trigonal Mg3Al3Si2TaO14 (P321, trigonal) by r2SCAN-L (remark: doubtful) => hole effective mass (harmonic mean over directions) 5.397 m0
C10H2F2O2S2 (C2/c) by rVV10 (remark: doubtful) => hole effective mass (harmonic mean over directions) 5.653 m0
triclinic C20H16 (P-1, triclinic), pressure: 3 GPa by DFT-LDA (remark: doubtful) => hole effective mass (harmonic mean over directions) 2.386 m0
C6H5BrN2 (P-1) by r2SCAN+D3(BJ) (remark: doubtful) => hole effective mass (harmonic mean over directions) 3.865 m0
spinel cadmium gallate (Fd-3m, cubic), pressure: 4 GPa by GLLB-SC (remark: doubtful) => hole effective mass (harmonic mean over directions) 1.800 m0
monoclinic SnSc2Se2Te2 (C2, monoclinic), C2 ordered phase by revTPSS => hole effective mass (harmonic mean over directions) 0.333 m0
Ga2Al4P5As (Cm) by DFT-LDA => hole effective mass (harmonic mean over directions) 0.302 m0
tetragonal CuAl2SbSe2 (I-4m2, tetragonal) by MS-B86bl => hole effective mass (harmonic mean over directions) 0.283 m0
tetragonal Li2MgCdP2 (P-4m2, tetragonal) by rMGGAC => hole effective mass (harmonic mean over directions) 0.388 m0
monoclinic C4Se6 (P21/c, monoclinic), pressure: 2 GPa by rVV10 (remark: doubtful) => hole effective mass (harmonic mean over directions) 1.268 m0
tetragonal Pb3ZnS4 (P4/mmm, tetragonal) by optB88-vdW => hole effective mass (harmonic mean over directions) 0.157 m0
trigonal sulfur (S) (P3221, trigonal), under biaxial strain of +3% in the (11-20) plane by r2SCAN+D3(BJ) => hole effective mass (harmonic mean over directions) 1.329 m0, E(ε) − E(0) 10.28 meV per atom, ⟨σ∥⟩ (tension positive) 2.312 GPa